Computed values

1. Pca2_1 HfO<sub>2</sub> (100) slab in vacuum (6 cation layers), polar axis c, in-plane lattice relaxed, with areas as cut, bare: LDA on r²SCAN+rVV10 geometries (remark: not checked against measurements; the film left that phase as it relaxed, and what it became depends on the search) surface excess energy per unit area relative to the parent crystal, averaged over both sides 1.422 J m⁻², ΔE<sub>tot</sub> w.r.t. the bulk P21/c phase 422.4 meV per cation, size of the vacuum-level shift from one face to the other 0.00 eV